bixbyite indium(III) oxide, N atom occupying an O lattice site, charge 0, spin 1/2, about C1 symmetry, nucleus: In with 5 O at 2.10 to 2.21 Å and 1 N at 2.48 Å, 2.48 Å from the atom with the most spin by PBEsol on HSE06 geometries (remark: the isotropic part lacks core polarization) => isotropic part of the ¹¹⁵In hyperfine interaction -143 MHz, ¹¹⁵In anisotropic HF coupling A_aniso (A∥ = A_iso + 2A_aniso) 13.9 MHz
InGaZnO4 (P2/m), Zn on Ga's site next to interstitial H, Ga and Zn ordered in rows, charge +1, spin 1/2, about C1 symmetry, nucleus: In with 6 O at 2.15 to 2.24 Å, 4.66 Å from the atom with the most spin by DD-PBE0 on HSE06 geometries (remark: the isotropic part lacks core polarization) => isotropic part of the ¹¹⁵In hyperfine interaction -22.9 MHz, ¹¹⁵In anisotropic HF coupling A_aniso (A∥ = A_iso + 2A_aniso) 0.48 MHz